Calculated properties

the nickel niobium oxide NiNbO4 (P2/c, monoclinic) was studied in DFT (r2SCAN), where its shortest distance between two atoms equals 1.868 Å.

the Ti3CN2(10-10) surface (P-3m1, trigonal) (7.9 Å film) was studied in DFT-PBE, where its surface energy equals 2.9 J/m2.

Within DFT (r2SCAN), the barium strontium oxide BaSrO4 (Pmn21, orthorhombic) is found to have a mean electron mass of 1.04 m_e.

NbV3O8 (P2/m) was studied in SevenNet-0 (machine-learned potential), where its shear modulus (Hill average) equals 57.54 GPa and its Young's modulus (Hill average) equals 154.8 GPa.

Within PBEsol+D3, Hg2ZnTe2S (Cm) is found to have a bulk modulus of 66 GPa.

Within DFT (LDA), substitutional Mo on the Nb site (site 2 of 4) in Nb2AsP (P1, triclinic) (1 in 12) is found to have a calculated gap between filled and empty levels of 0.000 eV.

The (100) surface of tungsten ruthenium oxide WRuO4 (Cmmm, orthorhombic) (10.1 Å film) was studied in DFT-PBEsol, where its density of states within about 0.2 eV of the Fermi level equals 0.621 states/eV per atom.

In2Ga2S3Te (Cm, monoclinic) was studied in DFT (LDA), where its hole mass (harmonic mean over directions) equals 0.246 m_e.

Within DFT (LDA), neutral Al on the Ga site in aluminum gallium nitride AlGaN2 (R-3m, rhombohedral) (28-atom cell, from the pure elements) (remark: doubtful: it includes the strain energy of another functional's geometry) is found to have a defect formation energy of -2.4 eV.

Within DFT (LDA), the (110) surface of tungsten molybdenum silicide WMoSi4 (Cmme, orthorhombic) (3.9 Å film) is found to have a density of states within about 0.2 eV of the Fermi level of 0.526 states/eV per atom.

Within DFT-PBE, HfZrGeSiO8 (I-4, tetragonal) is found to have a calculated band gap of 4.0 eV.

Within DFT-PBE, the lanthanum copper germanide LaCu2Ge2 (I4/mmm, tetragonal) is found to have a calculated band gap of 0.0 eV.

As measured, Au (fcc, Fm-3m) has a mean surface energy of 1.4 J/m². The (111) surface of Au (Fm-3m) (16.5 Å film) was studied in DFT-PBE (remark: doubtful: it includes the strain energy of another functional's geometry), where its surface energy equals 0.6 J/m2.

the Heusler FeCo2Ge(110) surface (Fm-3m, cubic) (8.0 Å film) was studied in DFT-PBEsol, where its net moment equals 1.3 μB/atom.

Within DFT-PBE, CdHgTe2 (R3m) is found to have an energy of formation of -0.3 eV/atom.

Within TPSS, the AlBN2(010) surface (Pmc21, orthorhombic) (10.0 Å film) is found to have an electron affinity of 3.0 eV.